Simulation summary

Q: What does DFT (r2SCAN) give for monoclinic Ba₃Gd₂MoO₉ (space group C2/c, #15)?
A: The Mo NQCC (absolute value) is 1.02 MHz and the highest ν_NQR(Mo) is 0.281 MHz.

Q: What does DFT (r2SCAN) give for NiInCr4S8 (space group F-43m)?
A: The occupied Cr 3d band centre relative to the VBM is -2.64 eV, the per-atom electron population of the occupied S(3p) states is 4.7 and the occupied S 3p band centre relative to the VBM is -3.75 eV.

Task: estimate the hybrid DFT (HSE06) result for orthorhombic Ca₃CrN₄ (space group Pbca, #61).
Answer: calculated E_g^dir 2.65 eV and calculated energy gap including spin-orbit interaction 2.65 eV

Task: estimate the r2SCAN + spin-orbit coupling result for Sr2NCl (space group R-3m).
Answer: SOC-induced valence-band spin splitting 0.00 meV, linear spin-splitting coefficient for holes 0.00 eV Å, conduction-band spin splitting Δ_c 0.00 meV and spin-splitting parameter α of the conduction band 0.00 eV Å